Computed values

aqueous cleavage of the Si-O bond of SiF2-O in the ring SiF2O(SiH2O)2 (a cluster model of strained SiO2) by acid hydrolysis with H3O⁺, microsolvated by 3 extra waters, 1 mol/L etchant, associative route / PBE0-D3(BJ)/SMD//B3LYP-D4 (remark: this method missed its lab check; probably too high, as the hydronium must stay beside the bond) / Gibbs energy barrier at 25 °C (largest rise from the reactants or any minimum reached first) 76.4 kJ/mol / log10 of the Eyring rate per bond in s⁻¹ (25 °C, 1 mol/L of etchant) -0.6
W–O bond cleavage in WO2(OH)-OWO2OH (a cluster model of WO3) by HF together with H3O⁺ in aqueous solution, 3 additional explicit water molecules, 1 M pre-associated etchant, alternative to the lowest pathway found, incoming group binds to the metal first / LC-ωPBE-D3(BJ)/SMD//B3LYP-D4 (remark: this method missed its lab check; the metal has fewer neighbors than in many solids, so may react far more easily than its film; the metal may hold too few waters; ωB97M-V's barriers on metals are below measured ones; forms with a further bridge, which can be much lower, were left out) / Gibbs energy barrier at 25 °C (largest rise from the reactants or any minimum reached first) 50.3 kJ/mol
acetic acid-induced Si–O scission in Si(OSiH3)2(OH)-OSiH3 (a cluster mimicking SiO2) in aqueous medium, microsolvated by 3 extra waters, 1 mol/L etchant, associative route / LC-ωPBE-D3(BJ)/SMD//B3LYP-D4 (remark: this method missed its lab check) / Gibbs energy barrier at 25 °C (largest rise from the reactants or any minimum reached first) 80.4 kJ/mol / log10 of the Eyring rate per bond in s⁻¹ (25 °C, 1 mol/L of etchant) -1.3
the aqueous oxidation of the Si-Si bond of SiH-Si at a corner of a ten-atom cage cut from silicon and capped with H, as on a (111) face (a cluster model of silicon) by H2O2, 3 further explicit waters, etchant at 1 mol/L, one-step oxidation / PBE0-D3(BJ)/SMD//B3LYP-D4 (remark: this method missed its lab check) / Gibbs energy barrier at 25 °C (largest rise from the reactants or any minimum reached first) 118.7 kJ/mol / log10 of the Eyring rate per bond in s⁻¹ (25 °C, 1 mol/L of etchant) -8.0
aqueous cleavage of the Si-N bond of Si(SiH3)(NH2)2-NHSiH3 (a cluster model of silicon-rich nitride) by HF2⁻, microsolvated by 3 extra waters, 1 mol/L etchant, associative route / PBE0-D3(BJ)/SMD//B3LYP-D4 (remark: this method missed its lab check; probably overstates the barrier, as another protonated group would leave first; ωB97M-V's Si-N barriers are far below those from measured etch rates) / Gibbs energy barrier at 25 °C (largest rise from the reactants or any minimum reached first) 73.9 kJ/mol / log10 of the Eyring rate per bond in s⁻¹ (25 °C, 1 mol/L of etchant) -0.2
the aqueous cleavage of the Si-N bond of SiH2(NH2)-NHSiH3 (a cluster model of hydrogen-rich nitride or polysilazane) by water (helped by H3PO4), 3 further explicit waters, etchant at 1 mol/L, an alternative to the lowest path found, associative path / r2SCAN-D4/SMD//B3LYP-D4 (remark: this method missed its lab check; rough, as a constrained structure stands in for a saddle; ωB97M-V's Si-N barriers are far below those from measured etch rates) / Gibbs energy barrier at 25 °C (largest rise from the reactants or any minimum reached first) 28.7 kJ/mol
aqueous cleavage of the Sn-O bond of Sn(OH)3-OGa(OH)2(H2O) (a cluster model of an oxide of In, Ga, Zn or Sn, such as IGZO or ITO) by HCl, 3 more waters included explicitly, 1 mol dm⁻³ etchant with its components already associated, metal first takes up the new ligand / PBE0-D3(BJ)/SMD//B3LYP-D4 (remark: this method missed its lab check; the metal has fewer neighbors than in many solids, so may react far more easily than its film; the metal may hold too few waters; ωB97M-V's barriers on metals are below measured ones; forms with a further bridge, which can be much lower, were left out) / Gibbs energy barrier at 25 °C (largest rise from the reactants or any minimum reached first) 43.5 kJ/mol / log10 of the Eyring rate per bond in s⁻¹ (25 °C, 1 mol/L of preassociated etchant) 5.2
the aqueous cleavage of the Si-O bond of Si(OH)2-O in the ring Si(OH)2O(Si(OH)2O)2 (a cluster model of strained SiO2) by water (helped by H3PO4), 3 further explicit waters, etchant at 1 mol/L, associative path / ωB97M-V/C-PCM//B3LYP-D4 (remark: this method missed its lab check) / Gibbs energy barrier at 25 °C (largest rise from the reactants or any minimum reached first) 75.1 kJ/mol / log10 of the Eyring rate per bond in s⁻¹ (25 °C, 1 mol/L of etchant) -0.4
F⁻-induced Si–Ge bond scission in the SiGe model cluster SiH2(OH)-GeH3 in water, microsolvated by 3 extra waters, 1 mol/L etchant, associative route / ωB97M-V/SMD//B3LYP-D4 (remark: this method missed its lab check; rough, as its top isn't a saddle; ωB97M-V's barriers for Ge and SiGe are far above those from measured etch rates) / Gibbs energy barrier at 25 °C (largest rise from the reactants or any minimum reached first) 46.7 kJ/mol / log10 of the Eyring rate per bond in s⁻¹ (25 °C, 1 mol/L of etchant) 4.6 / log10 of the second-order Eyring rate constant per bond in L mol⁻¹ s⁻¹ (25 °C, dilute limit) 4.6
the aqueous cleavage of the Si-O bond of SiF3-OPO(OH)2 (a cluster model of phosphosilicate glass) by acid hydrolysis with H3O⁺, 3 further explicit waters, etchant at 1 mol/L, associative path / ωB97M-V/C-PCM//B3LYP-D4 (remark: this method missed its lab check; probably too high, as the hydronium must stay beside the bond) / Gibbs energy barrier at 25 °C (largest rise from the reactants or any minimum reached first, even off the path) 37.9 kJ/mol / log10 of the Eyring rate per bond in s⁻¹ (25 °C, 1 mol/L of etchant) 6.1
aqueous wet-etch step in which two HF together break the Si-O bond of the SiO2 model Si(OH)2F-OSi(OH)3, 3 additional explicit water molecules, 1 M preassociated etchant, associative pathway / ωB97M-V/SMD//B3LYP-D4 (remark: this method missed its lab check) / Gibbs energy barrier at 25 °C (largest rise from the reactants or any minimum reached first) 42.4 kJ/mol / log10 of the Eyring rate per bond in s⁻¹ (25 °C, 1 mol/L of preassociated etchant) 5.4
aqueous cleavage of the Si-O bond of Si(OSiH3)(OH)2-OSiH3 (a cluster model of SiO2) by water (helped by acetic acid), microsolvated by 3 extra waters, 1 mol/L etchant, associative route / ωB97M-V/SMD//B3LYP-D4 (remark: this method missed its lab check) / Gibbs energy barrier at 25 °C (largest rise from the reactants or any minimum reached first) 79.7 kJ/mol / log10 of the Eyring rate per bond in s⁻¹ (25 °C, 1 mol/L of etchant) -1.2 / log10 of the second-order Eyring rate constant per bond in L mol⁻¹ s⁻¹ (25 °C, dilute limit) -1.2